Simulation summary

formula  symmetry  theory  computed VBM–CBM gap [eV]
MgYSc2Zn4  R-3m  HSE  0.00